formula  case  theory  remark  Fermi level, counted upwards from the conduction band minimum, at which the ion takes two electrons and parts into a neutral O vacancy and a distant ion (charge +1) [eV]
amorphous indium gallium oxide (1:5 In:Ga) with one O replaced by Cl  averaged over sites  HSE06  a learned potential made the glass; not checked against measurements; the sites that gave a value needn't be typical  0.47
F_O in amorphous In-Ga-Zn-O (In:Ga:Zn = 1:2:1)  O site, original bond lengths 1.85 Å (Ga), 1.94 Å (Zn), 2.27 Å (In)  r2SCAN  a learned potential made the glass; not checked against measurements; one site in one model  0.61
F on O's site in amorphous In-Ga oxide (In:Ga = 1:2)  at an O site originally bonded to Ga at 1.88 Å, Ga at 1.94 Å, Ga at 2.03 Å, Ga at 2.07 Å  HISS  a learned potential made the glass; not checked against measurements; one site in one model  0.05
F on O's site in amorphous In-Zn oxide (In:Zn = 1:3)  at an O site originally bonded to Zn at 1.95 Å, Zn at 1.98 Å, Zn at 2.01 Å, In at 2.22 Å  HSE06 (relaxed in HSE06)  a learned potential made the glass; not checked against measurements; one site in one model  0.64